Calculated properties

We ran r2SCAN on MnAl (Pmma) and found that its E_form is -0.31 eV/atom. Experiment gives MnAl (phase not stated) a formation enthalpy of -43.4 kJ/mol. When the (210) surface plane of orthorhombic MgPtSi (No. 62) is calculated with r2SCAN, the surface energy per unit area is 1.20 J m-2. We ran HSE06 on Rb3Ta3W13S32 (P-6) and found that its calculated SOC-corrected band gap is 1.88 eV. When Cd15Zn16AlPTe31 (P1) is calculated with HSEsol, the calculated VBM–CBM gap is 1.79 eV. When monoclinic ZnInSnN3 (No. 9) is calculated with r²SCAN+rVV10, the modulus of rigidity (G) is 63 GPa and the Young modulus is 166 GPa. We ran r2SCAN on Zn4WN4Te (I-4) and found that its mass per unit volume is 7.25 g/cc, its energy above the convex hull of competing phases is 170 meV per atom and its cohesive energy is 3.81 eV/atom. We ran r²SCANh on rhombohedral Ca8Sn2Te9 (No. 166) and found that its calculated minimum direct band gap is 0.65 eV, its calculated SOC-corrected band gap is 0.42 eV, its mass per unit volume is 4.44 g/cc and its energy above the convex hull of competing phases is 31 meV per atom. When monoclinic V2W4O17 (No. 12) is calculated with r2SCAN, the calculated VBM–CBM gap is 1.23 eV.